First-principles data

| formula | symmetry | system | theory | result |
|---|---|---|---|---|
| AuAgCs2Te2 | P-6m2 | (11-20) facet, 4.7 Å thick film | DFT-HSE06 | VBM depth below vacuum 4.16 eV |
| PdLaSi | P63/mmc | - | DFT-r2SCAN | N(E) within ~0.2 eV of EF 0.806 states/eV per atom |